DFT results

At the r2SCAN+rVV10 level, Ca5GaCl5 [C2/m] shows a nearest neighbours (Ca–Ga) of 2.80 Å and a nearest neighbours (Ca–Cl) of 2.86 Å.
At the r2SCAN+rVV10 level, tetragonal copper tantalum niobium telluride Cu$_{6}$TaNbTe$_{8}$ [P-4m2] shows a bulk modulus of 38 GPa.
At the r2SCAN level, tetragonal PdAu$_{4}$Zn$_{3}$ intermetallic [I4/mmm] shows a nearest neighbours (Au–Zn) of 2.71 Å and a nearest neighbours (Pd–Au) of 2.84 Å.
At the r2SCAN level, tetragonal WPdPt$_{6}$ intermetallic [P4/mmm] shows an elastic constant (C11) of 356 GPa, an elastic constant (C12) of 225 GPa, an elastic constant (C13) of 223 GPa, an elastic constant (C33) of 357 GPa, an elastic constant (C44) of 113 GPa and an elastic constant (C66) of 122 GPa.
At the r2SCAN level, orthorhombic Hf$_{4}$AuAl$_{3}$ intermetallic [Pmm2] shows a bulk modulus of 131 GPa.
According to r2SCAN+rVV10, monoclinic Tl$_{2}$SeO$_{3}$ (thallous selenite) [C2/m] has a field gradient Vzz (Se) of -33.8 ×10²¹ V/m² and a field gradient's asymmetry (Se) of 0.08.
According to r2SCAN+rVV10, trigonal I$_{7}$La$_{3}$Po [P3m1] has a nearest neighbours (La–I) of 3.18 Å and a nearest neighbours (La–Po) of 3.19 Å.
According to r2SCAN+rVV10, rhombohedral potassium cerium scandium sulfide K$_{4}$Ce$_{3}$ScS$_{8}$ [R-3m] has a magnetisation of 0.027 T.
At the r2SCAN level, orthorhombic Zn$_{3}$As$_{2}$O$_{6}$ (zinc orthoarsenite) [Pbam] shows an electron density of states mass of 1.6 m_e, an effective density of conduction states at 300 K of 5.3e+19 per cm³, a distance to the next conduction band of 0.00 eV, a hole mass of 2.4 m_e, a hole density of states mass of 2.1 m_e and an effective density of valence states at 300 K of 7.9e+19 per cm³.
According to r2SCAN, monoclinic MnAg$_{2}$Au$_{6}$ intermetallic [C2/m] has an elastic constant (C44) of 47.1 GPa, an elastic constant (C55) of 27.2 GPa, an elastic constant (C66) of 44.3 GPa, an elastic constant (C15) of 8.5 GPa, an elastic constant (C25) of -1.0 GPa and an elastic constant (C35) of -6.7 GPa.
At the r2SCAN+rVV10 level, orthorhombic SSeSi [Ima2] shows a gap slope with pressure of -233 meV/GPa, a calculated gap slope with log volume of 2.81 eV, a calculated least direct gap slope with log volume of 1.69 eV and a hydrostatic bulk modulus of 12.1 GPa.
At the r2SCAN level, tetragonal FeNi$_{9}$Pt$_{2}$ intermetallic [P4/mmm] shows a states at the Fermi level of 0.93 per eV per atom.
According to r2SCAN, orthorhombic Ca$_{2}$AgGa$_{5}$ intermetallic [Cmcm] has a unscreened plasma energy of free electrons of 3.87 eV, a least unscreened plasma energy over polarisations of 2.61 eV, a lowest plasmon of 12.50 eV, a plasmonic quality −ε1/ε2 at 633 nm of 0.18, a sunlight absorbed by an opaque piece of 37 % and a daylight through a 10 nm film of 18 %.
According to r2SCAN, tetragonal MnPd$_{5}$Sn intermetallic [P4/mmm] has an electrons per atom (filled shells, Mn 3d) of 5.4, a band centre from the Fermi level (filled shells, Mn 3d) of -2.91 eV, an electrons per atom (filled shells, Pd 4d) of 9.4, a band centre from the Fermi level (filled shells, Pd 4d) of -2.63 eV, an electrons per atom (filled shells, Sn 5s) of 1.4 and a band centre from the Fermi level (filled shells, Sn 5s) of -7.78 eV.
According to r2SCAN, tetragonal barium platinum phosphide Ba$_{2}$Pt$_{5}$P [I4mm] has a field gradient Vzz (Ba) of 17.9 ×10²¹ V/m², a field gradient's asymmetry (Ba) of 0.42, a quadrupole coupling size (Ba) of 102 MHz, a highest NQR line (Ba) of 52.7 MHz, a field gradient Vzz (P) of 0.14 ×10²¹ V/m² and a field gradient's asymmetry (P) of 0.00.
According to r2SCAN, orthorhombic barium copper phosphide BaCu$_{2}$P$_{4}$ [Fddd] has a reflectance (450 nm) of 42 %, a reflectance (550 nm) of 43 %, a reflectance (633 nm) of 40 % and a reflectance (650 nm) of 40 %.
According to r2SCAN, SrAu3Zn2 [P6/mmm] has a quadrupole coupling size (Zn) of 10.9 MHz and a highest NQR line (Zn) of 3.27 MHz.
At the r2SCAN level, rhombohedral europium technetium oxide Eu$_{3}$TcO$_{6}$ [R-3] shows a resistivity times mean free path along worst axis of 122 ×10⁻¹⁶ Ω m² and a spin polarisation of current of 100 %.
According to r2SCAN, WMoFeB2 [Imm2] has a bulk modulus of 301 GPa.
According to r2SCAN+rVV10, monoclinic I$_{4}$OTaTl [C2] has a hole mass (along b) of 0.51 m_e, a hole mass (at 7° from the normal to the ab plane) of 0.73 m_e and a hole mass (at 7° from a) of 1.4 m_e.
At the r2SCAN+rVV10 level, Ba3BiN2 [Cmcm] shows a field gradient Vzz (Bi) of 9.35 ×10²¹ V/m², a field gradient's asymmetry (Bi) of 0.20, a quadrupole coupling size (Bi) of 95.4 MHz, a highest NQR line (Bi) of 15.9 MHz, a field gradient Vzz (N) of -3.91 ×10²¹ V/m² and a field gradient's asymmetry (N) of 0.68.
According to r2SCAN, CrZn4 [I4/m] has a magnetisation of 0.62 T and a spin polarisation at Fermi level of -13 %.
According to r2SCAN+rVV10, rhombohedral rubidium gadolinium selenide RbGdSe$_{2}$ [R-3m] has an elastic constant (C11) of 77.6 GPa, an elastic constant (C12) of 21.3 GPa, an elastic constant (C13) of 24.4 GPa, an elastic constant (C33) of 68.7 GPa, an elastic constant (C44) of 26.6 GPa and an elastic constant (C14) of 10.6 GPa.
At the r2SCAN level, tetragonal lanthanum rhodium zinc antimonide La$_{2}$Rh$_{4}$ZnSb$_{3}$ [P-4m2] shows a plasma frequency of 3.09 eV, a rms Fermi velocity of 4.08 ×10⁵ m/s, a resistivity times mean free path of 22.2 ×10⁻¹⁶ Ω m², a lowest plasma frequency of 1.93 eV, a highest plasma frequency of 3.53 eV and a resistivity times mean free path along best axis of 17.2 ×10⁻¹⁶ Ω m².
At the r2SCAN level, rhombohedral strontium iridium germanide SrIr$_{3}$Ge$_{7}$ [R-3c] shows an interband ε2 (3 eV) of 19 and an interband ε2 (5 eV) of 15.
According to r2SCAN+rVV10 shifted to the HSE06 gap, rhombohedral lead europium iodide Pb$_{2}$EuI$_{6}$ [R-3m] has a refractive index at long wavelengths of 2.15, an electronic permittivity of 4.60, a refractive index at 589 nm of 2.24, a birefringence at long wavelengths of 0.050, a birefringence at 589 nm of 0.069 and an onset of direct absorption at 1 per μm of 2.79 eV.
According to r2SCAN+U, monoclinic rubidium indium neptunium bromide Rb$_{2}$InNpBr$_{6}$ [P2$_{1}$/c] has a sizes of spin moments (with spin-orbit coupling, Np) of 3.65 μB and a net spin moment (with spin-orbit coupling) of 3.88 μB per formula unit.
According to r2SCAN, Pd3GaSn [P21/m] has a mean Bader charge (Pd) of -0.41 e, a mean Bader charge (Ga) of 0.60 e and a mean Bader charge (Sn) of 0.61 e.
According to r2SCAN+U, brannerite-type copper(II) metavanadate [C2/m] has a field gradient Vzz (Cu) of 17.7 ×10²¹ V/m², a field gradient's asymmetry (Cu) of 0.35, a quadrupole coupling size (Cu) of 94.2 MHz, a highest NQR line (Cu) of 48.0 MHz, a field gradient Vzz (V) of 4.89 ×10²¹ V/m² and a field gradient's asymmetry (V) of 0.53.
At the r2SCAN level, tetragonal barium magnesium silver germanide BaMgAgGe$_{2}$ [I-4m2] shows an electrons per atom (filled shells, Ba 5p) of 6.0, a band centre from the Fermi level (filled shells, Ba 5p) of -13.47 eV, an electrons per atom (filled shells, Ag 4d) of 9.8, a band centre from the Fermi level (filled shells, Ag 4d) of -4.89 eV, an electrons per atom (filled shells, Ge 4s) of 1.6 and a band centre from the Fermi level (filled shells, Ge 4s) of -8.36 eV.
According to r2SCAN, hexagonal niobium copper gallium carbide Nb$_{4}$CuGaC$_{2}$ [P-6m2] has a reflectance (450 nm) of 49 %, a reflectance (550 nm) of 48 %, a reflectance (633 nm) of 48 % and a reflectance (650 nm) of 49 %.
At the r2SCAN level, orthorhombic titanium ruthenium phosphide TiRu$_{3}$P$_{2}$ [Pmc2$_{1}$] (remark: metallic, and in good metals electrons carry most of the heat) shows a bulk over shear modulus of 2.65, a longitudinal sound speed of 6.56 km/s, a transverse sound speed of 3.29 km/s, a mean sound speed of 3.69 km/s, a Debye temperature of 462 K and a minimum lattice thermal conductivity of 1.3 W/(m K).